Computed values

Calculations on Cu2BaSe2 (P-3m1) with SevenNet-0 (machine-learned potential) yield a ΔH_f of -0.84 eV per atom. With SevenNet-l3i5 (machine-learned potential), we obtain for Pd5Pb7 (I4mm) a B_0 of 74 GPa. Calculations on HfZrTiTeS5 (P1) with r2SCAN+D3(BJ) yield a ΔH_f of -1.62 eV per atom. With r²SCAN, we obtain for Zn3BeSe4 (I-42m) a lowest optical phonon frequency at Γ (imaginary shown as negative) of 80.73 1/cm. In experiments on unstrained BaWO4 (scheelite, I41/a), the static permittivity is 8.1 (ceramic, microwave frequency). Calculations on tetragonal barium tungsten oxide (+3% biaxial (001) strain at constant perpendicular cell length) with r²SCAN yield a static k value of 9.9. With GGA-PBEsol, we obtain for SnSc2Se (R-3m) an elastic Debye temperature θ_D of 222.4 K. With GGA-PBEsol, we obtain for AuCoBa2N (P4/mmm) (1.5 GPa) a volume per atom of 22.0 Å^3/atom. With HSE12s, we obtain for sodium lanthanum titanate (NaLaTi2O6) (R3) (remark: doubtful) a calculated direct band gap of 4.065 eV, a hole effective mass (harmonic mean over directions) of 2.078 mₑ, an elastic stiffness c11 of 326.5 GPa, an elastic stiffness c12 of 185.2 GPa, an elastic stiffness c13 of 120.6 GPa and an elastic stiffness c33 of 351.9 GPa. Calculations on Bi2Ga3CuSe2 (P-4m2) with HSE yield an elastic stiffness c33 of 69.53 GPa, an elastic stiffness c44 of 33.22 GPa, a VRH Poisson's ratio of 0.280, a longitudinal acoustic velocity (polycrystalline average) of 3.627 km s⁻¹, a transverse elastic wave velocity in the polycrystal of 2.004 km s⁻¹ and an elastic Debye temperature θ_D of 221.8 K. With r²SCAN, we obtain for WYMgCaO6 (Cm) a volume per atom of 12.5 Å^3/atom. With BLYP, we obtain for SrHfP2O8 (P-3) a hole effective mass (harmonic mean over directions) of 2.211 mₑ. Calculations on Ir3CuAl4 (P4/mmm) with GGA-PBEsol yield a lowest optical phonon frequency at Γ (imaginary shown as negative) of 74.87 1/cm. With r²SCAN, we obtain for ZnBaGe (P63/mmc) ((0001) in-plane biaxial strain of +2.4%) a mean density of states in a window of roughly ±0.2 eV centred on E_F of 0.129 states/eV per atom, an energy difference ΔE with respect to the unstrained lattice of 8.867 meV atom⁻¹ and a mean in-plane stress σ_∥ (positive = tensile) of 2.173 GPa. With vdW-DF-C09, we obtain for MgK2SiS4 (I-42m) a volume per atom of 22.5 Å^3/atom. Calculations on Al2InP2Sb (P3m1) with PET-MAD-S 1.6 (machine-learned potential) yield a ΔH_f of -0.40 eV per atom. Calculations on half-Heusler TiPtGe (F-43m) (+1% uniaxial strain along [111]) with HSE yield a calculated energy gap of 1.60 eV. Calculations on Cu2MgGeTe4 (I-42m) (4 GPa) with r²SCAN (remark: without LO-TO splitting) yield a highest optical phonon frequency at Γ of 290 1/cm. With MS-PBEl, we obtain for MgCuCaSi2 (I-4m2) a ΔH_f of -0.27 eV per atom. With AM05, we obtain for ordered Mg0.25Hg0.25Zn0.5Se (P-4m2) (remark: doubtful: it includes the strain energy of another functional's geometry) a ΔH_f of -0.67 eV per atom. Calculations on Mg2RbBO3Br2 (R32) with PBEsol+U yield a calculated energy gap of 4.38 eV. Calculations on silver(II) sulphate (AgSO4) (P-1) (+3% biaxial (010) strain at constant perpendicular cell length) with AM05 yield a mean density of states in a window of roughly ±0.4 eV centred on E_F of 0.319 states/eV per atom. With rVV10, we obtain for PtHfSSe3 (Pm) (remark: without LO-TO splitting) a highest optical phonon frequency at Γ of 353 1/cm. Calculations on In2Ga2TeSe5 (Cm) with r2SCAN+rVV10 (remark: doubtful: it includes the strain energy of another functional's geometry) yield an excess enthalpy over a mechanical mixture of Cmc21 InGaSe3 and Cmc21 InGaTe3 of 2.555 meV atom⁻¹. Calculations on Sn5PbSe6 (C2/m) (+3.6% [001]/[010] shear strain) with PET-OMat-S (machine-learned potential) yield a lowest optical phonon frequency at Γ (imaginary shown as negative) of -46.78 1/cm.